First-principles data

crystal  case  method  remark  result
Si3N4 (amorphous, 4.3 NH2 + 4.3 NH per nm²)  Br atom (no bond to the surface; accepting 3 H bonds from N) of reacted HBr (split into Br (with no bond to the surface) and H (on N)), adsorbate coverage of 0.86 per nm²  HSE06 ΔSCF on r2SCAN+rVV10 geometries  not checked against measurements; one small patch, and a learned potential made the glass; the surface is metastable, as it has a lower form; other products may be lower  core-level Br 3d5/2 binding-energy shift (relative to Br bonded to H in gaseous HBr) -6.08 eV
pristine Ru(0001)  Br atom (bonded to 3 Ru of the surface) of reacted HBr (split into Br (on Ru) and H (on Ru)), adsorbate coverage of 0.99 per nm²  RPBE ΔSCF on r2SCAN+rVV10 geometries  not checked against measurements; other products may be lower  core-level Br 3d5/2 binding-energy shift (relative to Br bonded to H in gaseous HBr, after adding the adsorbate-free surface's work function) -3.09 eV